amorphous SiO2 surface with an OH density of 4.1 nm⁻², reaction O-H* + Hf(NMe2)4 → O-Hf(NMe2)3* + HNMe2 (Hf(NMe2)4 = tetrakis(dimethylamido)hafnium) at a full inhibitor layer of butylphosphonic acid (bound by BuPO3H2 + OH* → PC4H10O3* + H2O; 3.4 per nm²), 1.45 nm² cell, gas at 10 Pa; transition-state theory on rev-vdW-DF2//r²SCAN+rVV10 (remark: not checked against measurements; from a constrained structure, not a true saddle; one patch of a glass that a learned potential made; the slab has a lower form; with estimated vibrations); common logarithm of the forward reaction rate coefficient (per second, from the adsorbed state) at 250 °C -36.9